monoclinic ReH2Br6 (space group P2_1/c) by r2SCAN+rVV10 → volume per atom 24.4 Å³/atom
tetragonal FeMn2Ge5 (space group P-4n2) by r2SCAN → volume per atom 14.5 Å³/atom
orthorhombic Ga9Co3Ho2 (space group Cmcm) by r2SCAN → volume per atom 15.2 Å³/atom
tetragonal Pd2SrGeP (space group I4mm) by r2SCAN → volume per atom 18.7 Å³/atom
La2MgZnS5 (space group Cmc21) by r2SCAN → volume per atom 21.5 Å³/atom
monoclinic Ce3NCl3 (space group P2_1/m) by r2SCAN → volume per atom 24.2 Å³/atom
tetragonal In4Mg4Ba5 (space group I4/m) by r2SCAN → volume per atom 35.5 Å³/atom
tetragonal La3Se2S (space group I4/mmm) by r2SCAN+rVV10 → volume per atom 27.1 Å³/atom
hexagonal ZnCuAs (space group P6_3mc) by r2SCAN → volume per atom 17.7 Å³/atom
YCuSn (space group Pnma) by r2SCAN → volume per atom 21.4 Å³/atom
rhombohedral Cu3LaRb2F12 (space group R-3m) by r2SCAN → volume per atom 14.8 Å³/atom
rhombohedral YLaO2 (space group R-3m) by r2SCAN → volume per atom 20.9 Å³/atom
tetragonal ZnLaAs2 (space group P4/nmm) by r2SCAN → volume per atom 22.3 Å³/atom
hexagonal ZnAuAc (space group P6_3/mmc) by r2SCAN → volume per atom 25.4 Å³/atom
triclinic C16H24N6O6S2 (space group P-1) by r2SCAN+rVV10 → volume per atom 9.2 Å³/atom
hexagonal Rh4Mg12Ca3 (space group P6_3/mmc) by r2SCAN → volume per atom 20.8 Å³/atom